{"formula": "Si0.5Ge0.5(001)/SiO2 interface with Si0.5Ge0.5 pseudomorphically strained to Si", "case": "Si dangling bond (backed by two Si and one Ge, a centre of the Pb family) near the interface, 0.9 Å into the Si0.5Ge0.5 from interface 1, total charge +1, reaction: Si-H + H on an anion → bare Si + H2", "xc": "HISS", "remark": "one path at one site in one model; the same calculation in HSE06 missed its lab check", "reverse barrier [eV]": 0.17}
{"formula": "cubic BAs", "sg": "F-43m", "case": "point defect Ge_As", "xc": "r2SCAN with HSE06 band edges", "remark": "this method missed its lab check", "highest stable charge [e]": 0.00, "lowest stable charge [e]": -1}
{"formula": "a-InGaZnO (In:Ga:Zn = 10:1:1) with one O atom replaced by N", "case": "O site, first-shell In at 2.15, 2.15, 2.21 and 2.21 Å in the undefected cell", "xc": "HSE06 (relaxed in HSE06)", "remark": "a learned potential made the glass; not checked against measurements, and a related check on crystals missed; one site in one model", "transition level below conduction band (+1/0) [eV]": 0.97, "transition level below conduction band (0/-1) [eV]": 1.08, "transition level above valence band (+1/-1) [eV]": 1.12, "transition level above valence band (+1/0) [eV]": 1.18, "transition level above valence band (0/-1) [eV]": 1.07}
{"formula": "w-AlN:B with B at 25% of cation sites, filling adjacent (0001) cation layers successively", "case": "Al36B12N48 cell at its equilibrium lattice parameters", "xc": "GGA-PBEsol", "remark": "the same calculation in r2SCAN+rVV10 missed its lab check", "electromechanical coupling kt² [%]": 5.9}
{"formula": "gas-phase dissociative electron attachment e⁻ + CuCl(NMe3) → CuCl⁻ + NMe3", "xc": "PBE0-D3(BJ)//ωB97X-D3(BJ)", "remark": "not checked against measurements", "thermochemical threshold energy at 0 K [eV]": 0.46}
{"formula": "amorphous multicomponent oxide with In, Ga and Zn cations in a mole ratio of 2:1:3", "case": "In atom (bonded to 6 O; to 5 O without the defect; 3.81 Å from the defect) at an O vacancy holding one H (charge -1; as H on metal; the missing O was bonded to 1 In, 2 Ga and 1 Zn; nearest metals Ga at 1.3 Å, In at 1.7 Å, Zn at 2.7 Å, Ga at 3.1 Å and Zn at 3.3 Å)", "xc": "LAK on r2SCAN geometries", "remark": "such values missed their lab check, which had only other elements; a learned potential made the glass; metals trap two of the electrons, and in HSE06 such forms are almost never as stable as charge +1", "quadrupole coupling C_Q of ¹¹⁵In [MHz]": 170}
{"formula": "magnesium-doped ZrO2, monoclinic P21/c polymorph, 3.12% cation-site substitution, 1.56% of O sites vacant as compensation", "case": "epitaxial constraint: polar phase (001), biaxial strain +3%, orientation of lowest energy for this phase, 1 SQS, Zr31MgO63", "xc": "r2SCAN+rVV10", "volume per cation site [Å³]": 35.59, "mean in-plane stress (positive if tensile) [GPa]": 3.9}
{"formula": "Ru(0001), with a quarter layer of O in hcp hollows (2×2)", "case": "surface Ru atom (bonded to 9 Ru, and to C of the adsorbate; 1.2 Å below the adsorbate-free surface's top heavy atom; one of 3 alike) beside reacted hexafluorobutadiene (split into F (on Ru) and C4F5 (on O and Ru)), coverage 0.99 per nm²", "xc": "r2SCAN on r2SCAN+rVV10 geometries", "remark": "other products may be lower", "Bader charge of Ru (ground state) [e]": 0.12, "Bader charge of Ru (with the core hole, counting its charge) [e]": -0.21, "range of the initial-state Ru 3d5/2 shifts over the like atoms (highest less lowest) [eV]": 0.06}
{"formula": "aqueous-phase process SiF(NH2)2(NHSiH3) + H3PO4 → SiH3(NH2) + SiF(NH2)2(OP(O)(OH)2)", "case": "pure water as a continuum only, non-dissociated solutes at 1 mol/L", "xc": "LC-ωPBE-D3(BJ)/SMD//B3LYP-D4", "remark": "checked against only a few measurements", "Gibbs energy of reaction at 25 °C [kJ/mol]": -41.7}
{"formula": "the gas-phase dissociative ionization e⁻ + SOBr → SO + Br⁺ + 2 e⁻", "xc": "CCSD(T)//ωB97X-D3(BJ)", "remark": "not checked against measurements", "thermochemical threshold energy at 0 K [eV]": 13.39}
{"formula": "lone Co adatom on stepped Rh(111) at the B step (triangular microfacet)", "xc": "GGA-PBEsol", "energy at the step's foot relative to the terrace [eV]": -0.781}
{"formula": "cubic zinc-blende Ga0.75Sc0.25N with 16.7% of the cations substituted by Al", "case": "σ = 0, single SQS configuration, Ga28Sc12Al8N48", "xc": "r²SCAN", "lattice constant a [Å]": 4.571}